When gaseous SiH3(NSi2H6) (name: trisilylamine (TSA)) is calculated with ωB97X-D3(BJ), the net atomic charge on the central Si from Hirshfeld population analysis is 0.37 e, the Hirshfeld partial charge of each terminal H ligand at the Si center is -0.07 e and the Hirshfeld charge on the disilylamido ligand is -0.15 e.
When gaseous Si2Cl6⁻ (doublet, anion of: hexachlorodisilane (HCDS)) is calculated with ωB97X-D3(BJ), the net atomic charge on the central Si from Hirshfeld population analysis is 0.13 e, the Hirshfeld charge on the trichlorosilyl ligand is -0.50 e, the least positive Hirshfeld partial charge on a single terminal chlorine at the silicon center is -0.25 e, the maximum Hirshfeld charge among terminal Cl ligands on the Si center is -0.19 e, the Hirshfeld spin population on the central Si atom is 0.33 and the Hirshfeld spin population on the trichlorosilyl ligand is 0.50.